Simulation summary

[r²SCAN+rVV10] (0001)-oriented wurtzite-type AlN between N-terminated MoN(0001) electrodes at zero bias, 8 cation planes thick, NiAs-type MoN strained to fit the film, abrupt single-domain model, planes counted from the interface that the polarization points away from (remark: not checked against measurements; an electrode reconstructed): cation–anion polar displacement along the film normal in cation plane 7 = 0.60 Å, cation–anion polar displacement along the film normal in cation plane 8 = 0.63 Å
[RPBE] Si (Fd3̄m, cubic), under a constant hydrostatic pressure of 4 GPa: lattice constant a = 5.420 Å
[B3LYP-D4/C-PCM] second intermediate in the aqueous cleavage of the Si-O bond of Si(OH)3-OGa(OH)2(H2O) (a cluster model of a silicate of Ga) by HF with H3O⁺, 3 further explicit waters, etchant at 1 mol/L, its parts already together, associative path; at this point: adduct: Si–O distance to the leaving group = 1.615 Å, interatomic distance between Si and F in the new bond = 1.726 Å, bond angle between the newly attached and departing groups = 95 degrees
[HSE06 ΔSCF on r²SCAN+rVV10 geometries] In₂O₃(111) (bixbyite, clean surface), Cl atom (bonded to 2 In of the surface) of reacted SiMe3Cl (split into C3H9Si (on O) and Cl (on In)), coverage 0.56 per nm² (remark: its lab check passed, but had no case like this; other products may be lower): Cl 2p3/2 XPS binding energy referred to the vacuum level of the surface before adsorption and calibrated to a single measured peak = 203.49 eV
[DFT (PBEsol)] fcc Rh bicrystal with an asymmetric 52.2° Σ75 boundary (3 4̄ 0)∥(2 1̄1 10) and interstitial C at the boundary, site ranked 17 of 141 from the most stable by a learned potential, 0.92 solute atoms per nm² (remark: not checked against measurements): impurity segregation energy from the most stable site in the rhodium bulk (negative if the impurity is bound) = -0.59 eV
[r²SCAN+rVV10] clean GaP(110) slab, reaction Ga(CH3)3(g) → Ga(CH3)2* + CH3* (dissociative adsorption; Ga(CH3)2 goes to the P atom and CH3 to the Ga atom) at two bonded surface atoms (bare Ga and bare P), 1.25 nm² cell: vibrational zero-point contribution to the adsorption energy ΔE_ads in the pre-reaction complex = 0.04 eV, zero-point correction to the reaction energy (from the separated reactants to the product) = 0.05 eV
[optB88-vdW//rev-vdW-DF2] CH₃CCHCCH₂(ads) → CH₃CCHCCH(ads) + H(ads) on CoAl(110) with mixed Al/Co termination (remark: the same calculation in rev-vdW-DF2 missed its lab check): forward activation barrier from the adsorbed reactant = 0.28 eV
[r²SCAN+rVV10] pristine Mo(110) surface, reaction AlMe2(OiPr) → AlMe(OiPr)* + Me* (dissociative adsorption), 1.12 nm² cell (remark: not checked against measurements): energy of reaction, from isolated reactants to product = -3.26 eV, energy change from the separated reactants to the product, at the best site located = -3.45 eV